Simulation summary

compound  theory  atomic volume [Å3/atom]
chalcopyrite N2SiZn  mBEEF  10.3